Simulation summary

BaTa<sub>2</sub>S<sub>6</sub> (barium tantalum sulfide) (space group #12) by r2SCAN+rVV10 shifted to the HSE06 gap => zero-frequency electronic refractive index 2.71, high-frequency dielectric constant ε<sub>∞</sub> 7.34, n(589 nm) 3.27, static electronic birefringence 0.179, birefringence (λ = 589 nm) 0.515, direct-transition absorption onset at α = 1 × 10⁴ cm⁻¹ 2.11 eV
Mg2P2Se6 (space group R-3) by GW (G0W0 from r2SCAN) => theoretical E<sub>g</sub> (direct) 3.61 eV, QP renormalization factor Z<sub>VBM</sub> 0.78, quasiparticle weight at the conduction band minimum 0.79, theoretical E<sub>gap</sub> with SO coupling 3.60 eV, theoretical direct band gap with SOC 3.60 eV
LaPd<sub>4</sub>Ag<sub>2</sub> intermetallic (space group #139) by r2SCAN meta-GGA => smallest silver–silver separation d<sub>min</sub> 2.72 Å, smallest palladium–palladium separation d<sub>min</sub> 2.74 Å, nearest-neighbour bond length d(La–Pd) 2.91 Å
Ti2VMo2 (space group R-3m) by r2SCAN meta-GGA => mean atomic volume 15 Å³/atom
Cs<sub>2</sub>Cu<sub>2</sub>CrS<sub>4</sub> (cesium copper chromium sulfide) (space group #132) by r2SCAN meta-GGA => ⟨μ<sub>spin</sub>(Cr)⟩ including induced moments 2 μ_B
Zr<sub>5</sub>NbRh<sub>4</sub> intermetallic (space group #123) by r2SCAN meta-GGA => position of the reflectivity dip 450 nm, reflectivity at the dip 42 %
BaSnTeO6 (space group P-31c) by r2SCAN meta-GGA => nearest-neighbour bond length d(Te–O) 1.94 Å, nearest-neighbour bond length d(Sn–O) 2.07 Å, nearest-neighbour bond length d(Ba–O) 2.71 Å
NaCuZrS3 (space group Cmcm) by r2SCAN meta-GGA => slope of E<sub>g</sub> versus pressure -11.4 meV/GPa, theoretical slope of E<sub>g</sub> versus the natural logarithm of volume 0.49 eV, theoretical dE_g^dir/d ln V 0.23 eV, hydrostatic bulk modulus 42.9 GPa